Computed values

According to HISS, Li on Zn's site next to interstitial H in InGaZnO4 in P2/m (with its cations ordered, net spin 1 μB at charge +1 and 0 μB at charge 0) (remark: from an extrapolated curve; such values missed their lab check) has a relaxation energy (charge +1, from the geometry of charge 0) of 1.16 eV and a Huang Rhys factor (charge +1, from the geometry of charge 0) of 33.